Calculated properties

Compound & Symmetry & Functional & Result \\
\hline
Cu2ZnInS4 & I-42m & DFT-r2SCAN & absolute value of eQV_zz/h at the zinc nucleus 2.58 MHz; highest ν$_{NQR}$(Zn) 0.775 MHz; principal component of the electric field gradient at the indium site 0.03 ×10²¹ V/m²; principal component of the electric field gradient at the sulfur site 4.30 ×10²¹ V/m²; η$_{Q}$(S) 0.35; absolute value of eQV_zz/h at the sulfur nucleus 7.22 MHz \\
Cu$_{2}$MgSi$_{4}$O$_{12}$ & P-1 & DFT-r2SCAN & absolute value of eQV_zz/h at the magnesium nucleus 10.3 MHz; highest ν$_{NQR}$(Mg) 2.74 MHz \\
ordered Cs$_{0.5}$Li$_{0.5}$Cl & P4/nmm & r2SCAN+rVV10 & absolute value of eQV_zz/h at the lithium nucleus 0.0055 MHz; highest ν$_{NQR}$(Li) 0.0027 MHz \\
CrNi$_{9}$Sb$_{2}$ & P4/mmm & DFT-r2SCAN & absolute value of eQV_zz/h at the antimony nucleus 16.8 MHz; highest ν$_{NQR}$(Sb) 5.04 MHz \\